{"compound": "Zr4W4Al3Ga", "space_group": "Amm2", "method": "PBEsol", "volume [Å^3/atom]": 18}